At the HSE level, AlGaNAs (Pmc21) shows a highest zone-centre vibration of the computed cell of 562.0 cm⁻¹.

According to AK13, monoclinic Cs3KAuI2Cl (No. 6) has a mean electronic relative permittivity of 2.493 and a long-wavelength refractive index (mean over directions) of 1.579.